{"compound": "Cs₃Sc₃NpSe₈", "space_group": "No. 166", "method": "r2SCAN+rVV10", "atomic volume [Å³/atom]": 30.9}
{"compound": "ScZnGaSi", "space_group": "Pmmm", "method": "r2SCAN", "K0 [GPa]": 91}
{"compound": "Hf₃Ag", "space_group": "No. 223", "method": "r2SCAN", "DOS at EF [per eV per atom]": 0.96}
{"compound": "CuHg2GaTe4", "space_group": "I-4", "method": "r2SCAN+rVV10", "principal EFG component Vzz at the Cu site [×10²¹ V/m²]": -0.47, "(Vxx − Vyy)/Vzz at the Cu site": 0.00, "Cu quadrupolar coupling constant CQ (absolute value) [MHz]": 2.51, "highest pure quadrupole resonance frequency of copper [MHz]": 1.25, "principal EFG component Vzz at the Ga site [×10²¹ V/m²]": -0.52, "(Vxx − Vyy)/Vzz at the Ga site": 0.00}